At the HSE06 level, a defect pair of Al on the Ga site and a N interstitial in hexagonal gallium nitride (in its lowest form at each charge) (remark: not checked against measurements) shows a defect relaxation volume for q = 0 of 8.8 Å^3, a slope of the defect formation energy versus biaxial strain in the (001) plane (tensile positive) for charge state 0 of -180 meV/%, a lowest slope of formation energy vs. tensile strain among defect orientations, uniaxial stress along [100], charge 0 of -100 meV/% and a rate of change of the formation energy with uniaxial-stress tensile strain along [100], q = 0, highest value over orientations of -1 meV/%.
According to r2SCAN, a defect pair of Al on the Si site and Al on the Si site in 4H-silicon carbide (in its lowest form at each charge) (remark: the spin is unsure; not checked against measurements) has a defect relaxation volume for q = 0 of 7.1 Å^3, a slope of the defect formation energy versus biaxial strain in the (001) plane (tensile positive) for charge state 0 of -114 meV/%, a lowest slope of formation energy vs. tensile strain among defect orientations, uniaxial stress along [100], charge 0 of -52 meV/% and a rate of change of the formation energy with uniaxial-stress tensile strain along [100], q = 0, highest value over orientations of -32 meV/%.
At the HSE06 level, a defect pair of substitutional Se and substitutional Se in diamond cubic silicon (in its lowest form at each charge) shows a defect relaxation volume in charge state +1 at E_F = E_VBM of 10.3 Å^3, a V_rel (q = +1, E_F = CBM) of 7.4 Å^3, a linear strain dependence of the formation energy under in-plane biaxial tension on (001), defect charge +1, Fermi level pinned at the valence band edge of -79 meV/%, a minimum ∂E_form/∂ε over orientations, uniaxial tension along [110] with lateral relaxation, charge state +1, Fermi level at E_v of -74 meV/% and a max. dE_f/dε over orientations (uniaxial stress ∥ [110], tensile ε > 0, q = +1, E_F = E_VBM) of 0 meV/%.
According to HSE06, a defect pair of substitutional Al and substitutional Sn in carbon in Fd-3m, cubic (in its lowest form at each charge) has a defect relaxation volume for q = 0 of 23.7 Å^3, a minimum dE_f/dε over defect orientations for biaxial tensile strain in the (001) plane, charge state 0 of -1278 meV/%, a largest (most positive or least negative) strain derivative of the formation energy among defect orientations, (001) biaxial tension, q = 0 of -1115 meV/%, a lowest slope of formation energy vs. tensile strain among defect orientations, uniaxial stress along [110], charge 0 of -661 meV/% and a rate of change of the formation energy with uniaxial-stress tensile strain along [110], q = 0, highest value over orientations of -443 meV/%.
At the DD-r2SCAN level, a defect pair of Ca on the Zr site and Ge on the Zr site in baddeleyite (zirconia) (in its lowest form at each charge) (remark: the pair may not be bound; not checked against measurements) shows a defect relaxation volume in charge state -4 at E_F = E_VBM of 22.2 Å^3, a V_rel (q = -4, E_F = CBM) of 21.0 Å^3, a linear strain dependence of the formation energy under in-plane biaxial tension on (001), defect charge -4, Fermi level pinned at the valence band edge of -414 meV/% and a formation energy change per unit tensile strain under [100] uniaxial stress, q = -4, E_F at the valence band maximum of -275 meV/%.
According to DD-r2SCAN, Hf on Ge's site next to a vacancy of O in alpha-quartz GeO2 in P3121 (in its lowest form at each charge) (remark: not checked against measurements) has a defect relaxation volume in charge state +2 at E_F = E_VBM of 5.8 Å^3, a V_rel (q = +2, E_F = CBM) of 20.9 Å^3, a linear strain dependence of the formation energy under in-plane biaxial tension on (001), defect charge +2, Fermi level pinned at the valence band edge of 10 meV/%, a minimum ∂E_form/∂ε over orientations, uniaxial tension along [100] with lateral relaxation, charge state +2, Fermi level at E_v of -2 meV/% and a max. dE_f/dε over orientations (uniaxial stress ∥ [100], tensile ε > 0, q = +2, E_F = E_VBM) of 10 meV/%.
According to r2SCAN, O trapped at a vacancy of Ta in TaB2 in P6/mmm (O next to 2 B) (remark: the real crystal is probably full of vacancies, unlike this ideal one; rough, from a coarse k-mesh) has a V_rel of 2.8 Å^3.
According to HSE06, a defect pair of Ba on the Hf site and H at an interstitial site in monoclinic hafnium oxide (in its lowest form at each charge) (remark: not checked against measurements) has a defect relaxation volume in charge state -3 at E_F = E_VBM of 21.5 Å^3, a V_rel (q = -3, E_F = CBM) of 21.4 Å^3, a linear strain dependence of the formation energy under in-plane biaxial tension on (001), defect charge -3, Fermi level pinned at the valence band edge of -394 meV/% and a formation energy change per unit tensile strain under [100] uniaxial stress, q = -3, E_F at the valence band maximum of -196 meV/%.